At the r²SCAN level, an In atom (bonded to 5 O; 2.58 Å from the defect) at interstitial H (charge -1; as H on metal; nearest metals In at 1.9 Å, In at 1.9 Å, In at 2.6 Å, In at 2.6 Å and In at 3.8 Å) in amorphous form of In2O3 (remark: such values missed their lab check, which had only other elements; a learned potential made the glass; usually not the lowest form at this charge) shows a quadrupole coupling C_Q of ¹¹⁵In of 194 MHz and a field-gradient asymmetry η of 0.10.
At the r²SCAN level, an In atom (bonded to 4 O and 1 H; to 5 O without the defect; 1.95 Å from the defect) at interstitial H (charge -1; as H on metal; nearest metals In at 1.9 Å, In at 1.9 Å, In at 2.4 Å, Zn at 2.7 Å and In at 3.0 Å) in amorphous 10:1:1 indium-gallium-zinc oxide (remark: such values missed their lab check, which had only other elements; a learned potential made the glass; usually not the lowest form at this charge) shows a quadrupole coupling C_Q of ¹¹⁵In of 302 MHz and a field-gradient asymmetry η of 0.58.
According to HSE06 on r2SCAN geometries, an In atom (bonded to 6 O; 3.66 Å from the defect) at an O vacancy holding one H (charge -1; as H on metal; the missing O was bonded to 1 In, 2 Ga and 1 Zn; nearest metals Ga at 1.8 Å, Ga at 2.1 Å, In at 2.3 Å, Zn at 2.4 Å and In at 3.7 Å) in amorphous form of InGaZnO4 (remark: such values missed their lab check, which had only other elements; a learned potential made the glass; metals trap two of the electrons, and in HSE06 such forms are almost never as stable as charge +1; the sign means little, as η is near 1) has a quadrupole coupling C_Q of ¹¹⁵In of 228 MHz.
According to r²SCAN, an In atom (bonded to 6 O at 2.11 to 2.21 Å) in amorphous In-Ga-O with In:Ga = 3:1 (sample 2, generated by quenching, no defect introduced) (remark: such values missed their lab check, which had only other elements; a learned potential made the glass) has a quadrupole coupling C_Q of ¹¹⁵In of 74 MHz and a field-gradient asymmetry η of 0.45.
According to r2SCAN with semicore states, an In atom (bonded to 6 O at 2.07 to 2.37 Å) in amorphous 3:1:2 indium-gallium-zinc oxide (sample 1, generated by quenching, no defect introduced) (remark: such values missed their lab check, which had only other elements; a learned potential made the glass) has a quadrupole coupling C_Q of ¹¹⁵In of 232 MHz.
According to r²SCAN, an In atom (bonded to 5 O at 2.05 to 2.27 Å) in amorphous 2:1:1 indium-gallium-zinc oxide (sample 1, generated by quenching, no defect introduced) (remark: such values missed their lab check, which had only other elements; a learned potential made the glass) has a quadrupole coupling C_Q of ¹¹⁵In of -274 MHz and a field-gradient asymmetry η of 0.75.
At the LAK on r2SCAN geometries level, an In atom (bonded to 6 O; 3.37 Å from the defect) at an O vacancy holding one H (charge +1; as H on metal; the missing O was bonded to 1 In and 2 Ga; nearest metals Ga at 2.1 Å, Ga at 2.4 Å, In at 2.7 Å, Zn at 3.2 Å and Zn at 3.2 Å) in amorphous 2:1:2 indium-gallium-zinc oxide (remark: such values missed their lab check, which had only other elements; a learned potential made the glass) shows a quadrupole coupling C_Q of ¹¹⁵In of -220 MHz.
At the LAK on r2SCAN geometries level, an In atom (bonded to 5 O and 2 H; to 6 O without the defect; 2.17 Å from the defect) at an O vacancy holding two H (charge 0; as two H on metals; the missing O was bonded to 3 In and 1 Ga; nearest metals In at 2.2 Å, In at 2.2 Å, In at 2.2 Å, Ga at 2.3 Å and In at 3.1 Å) in amorphous 4:1:1 indium-gallium-zinc oxide (remark: such values missed their lab check, which had only other elements; a learned potential made the glass) shows a quadrupole coupling C_Q of ¹¹⁵In of 129 MHz.
According to r²SCAN, an In atom (bonded to 5 O; 3.30 Å from the defect) at an O vacancy holding two H (charge +2; as one H on metal and a hydroxyl; the missing O was bonded to 3 In; nearest metals In at 2.1 Å, In at 2.1 Å, In at 2.3 Å, In at 3.4 Å and In at 3.6 Å) in amorphous In-Zn-O with In:Zn = 5:1 (remark: such values missed their lab check, which had only other elements; a learned potential made the glass; includes a lasting rearrangement of the glass) has a quadrupole coupling C_Q of ¹¹⁵In of 358 MHz and a field-gradient asymmetry η of 0.23.
At the HSE06 on r2SCAN geometries level, an In atom (bonded to 5 O; 3.96 Å from the defect) at an O vacancy holding one H (charge -1; as H on metal; the missing O was bonded to 1 Ga and 2 Zn; nearest metals Ga at 1.5 Å, Zn at 1.7 Å, Zn at 1.8 Å, Zn at 2.7 Å and Ga at 3.3 Å) in amorphous 1:3:6 indium-gallium-zinc oxide (remark: such values missed their lab check, which had only other elements; a learned potential made the glass; metals trap two of the electrons, and in HSE06 such forms are almost never as stable as charge +1) shows a quadrupole coupling C_Q of ¹¹⁵In of 205 MHz.
According to r²SCAN, an In atom (bonded to 6 O; 3.64 Å from the defect) at an O vacancy (charge 0; the missing O was bonded to 2 In and 1 Ga; nearest metals Ga at 1.6 Å, In at 1.9 Å, In at 2.4 Å, Ga at 3.0 Å and Ga at 3.4 Å) in amorphous In-Ga-O with In:Ga = 1:2 (remark: such values missed their lab check, which had only other elements; a learned potential made the glass) has a quadrupole coupling C_Q of ¹¹⁵In of 138 MHz and a field-gradient asymmetry η of 0.55.
At the HSE06 on r2SCAN geometries level, an In atom (bonded to 5 O; to 6 O without the defect; 2.49 Å from the defect) at an O vacancy (charge 0; the missing O was bonded to 4 In; nearest metals In at 1.7 Å, In at 2.1 Å, In at 2.5 Å, In at 2.6 Å and Ga at 3.8 Å) in amorphous In-Ga-O with In:Ga = 1:1 (remark: such values missed their lab check, which had only other elements; a learned potential made the glass; includes a lasting rearrangement of the glass) shows a quadrupole coupling C_Q of ¹¹⁵In of 222 MHz.
At the HSE06 on r2SCAN geometries level, an In atom (bonded to 5 O and 1 H; to 6 O without the defect; 2.13 Å from the defect) at an O vacancy holding one H (charge +1; as H on metal; the missing O was bonded to 3 In; nearest metals In at 2.1 Å, In at 2.3 Å, In at 2.6 Å, In at 2.9 Å and In at 3.3 Å) in amorphous 5:1:6 indium-gallium-zinc oxide (remark: such values missed their lab check, which had only other elements; a learned potential made the glass; the sign means little, as η is near 1) shows a quadrupole coupling C_Q of ¹¹⁵In of 307 MHz.
At the HSE06 on r2SCAN geometries level, an In atom (bonded to 5 O at 2.09 to 2.21 Å) in amorphous 3:1:1 indium-gallium-zinc oxide (sample 1, generated by quenching, no defect introduced) (remark: such values missed their lab check, which had only other elements; a learned potential made the glass) shows a quadrupole coupling C_Q of ¹¹⁵In of -94 MHz.
At the HSE06 on r2SCAN geometries level, an In atom (bonded to 5 O; 3.59 Å from the defect) at an O vacancy holding one H (charge +1; as H on metal; the missing O was bonded to 2 In and 1 Zn; nearest metals In at 2.0 Å, Zn at 2.1 Å, In at 2.1 Å, Ga at 3.5 Å and In at 3.5 Å) in amorphous 4:2:3 indium-gallium-zinc oxide (remark: such values missed their lab check, which had only other elements; a learned potential made the glass) shows a quadrupole coupling C_Q of ¹¹⁵In of -172 MHz.
According to r²SCAN, an In atom (bonded to 5 O at 2.02 to 2.56 Å) in amorphous In-Zn oxide (In:Zn = 1:3) (defect-free, quenched sample 4) (remark: such values missed their lab check, which had only other elements; a learned potential made the glass) has a quadrupole coupling C_Q of ¹¹⁵In of -250 MHz and a field-gradient asymmetry η of 0.69.
According to HSE06 on r2SCAN geometries, an In atom (bonded to 5 O at 2.06 to 2.21 Å) (the higher in coupling of 2 such) in amorphous In-Zn-O with In:Zn = 1:1 (sample 2, generated by quenching, no defect introduced) (remark: such values missed their lab check, which had only other elements; a learned potential made the glass) has a quadrupole coupling C_Q of ¹¹⁵In of 267 MHz.